As incorporated on the P sublattice (AsP) (site 1 of 3) in NaGe3P3 (space group Pmc2_1) (1-in-12 replacement) was studied in PET-MAD-S 1.6 (machine-learned potential), where its substitution energy equals 0.05 eV. Within PET-OMat-S (machine-learned potential), a (110)-oriented surface of sodium hydride (space group Fm-3m) (film thickness 3.4 Å) is found to have a surface energy of 0.40 J/m². Ge incorporated on the As sublattice (GeAs) in Mg6As2BiSb (space group Fmm2) (1-in-10 replacement) was studied in PBE, where its substitution energy equals 1.30 eV. Experiment gives bulk MgSiO3 (enstatite, Pbca) a band gap of 8.8 eV (300 K, normal-incidence specular reflectance). Within HSEsol, a (11-20)-oriented surface of akimotoite (magnesium metasilicate) (space group R-3) (film thickness 9.4 Å) is found to have a computed smallest direct gap of 5.491 eV. A neutral S vacancy in Al2CS (space group R-3m) (28-atom cell) was studied in PBEsol (remark: doubtful: the average over energy may be far from the value at the Fermi level itself, and can even change the other way), where its density of states within about 0.4 eV of the Fermi level equals 0.058 states/eV per atom. Within LDA, a (010)-oriented surface of ordered CdSe0.4Te0.6 (space group Cm) (film thickness 4.6 Å) is found to have an electron affinity of 3.80 eV. HfTiSi2 (space group P21/m) (under -0.8% of biaxial strain in the (001) plane (on the ordered crystal's own axes)) was studied in PBEsol, where its lattice constant a equals 5.057 Å, its lattice constant b equals 3.655 Å and its lattice constant c equals 6.721 Å. A neutral N vacancy in ScCu2N2I (space group P-6m2) (24-atom cell, from the pure elements) was studied in PBEsol, where its formation energy equals -0.68 eV. Within PBE, YNi5 (space group P6/mmm) is found to have a density of states within about 0.4 eV of the Fermi level of 1.072 states/eV per atom, a spin polarisation near the Fermi level of -28.05 % and a largest spin moment on one atom of 0.341 μB. MoSnS4 (space group P-6m2) was studied in PBE+D3(BJ), where its lattice constant a equals 3.366 Å and its lattice constant c equals 11.87 Å. A (11-20)-oriented surface of CoW (space group P-6m2) (film thickness 6.7 Å) was studied in PBE (remark: doubtful), where its surface energy equals 2.77 J/m². Within MACE-MPA-0 (machine-learned potential), AlIn3Sb2As2 (space group Pmm2) is found to have an energy of mixing from In3AlSb4 and In3AlAs4 in the Pmm2 structure of 21.83 meV/atom.